Computed values

r2SCAN, by a search for non-collinear orders predicts that hexagonal Mn3Ge (P63/mmc) has a M_tot (noncollinear) of 0.00 μB per formula unit.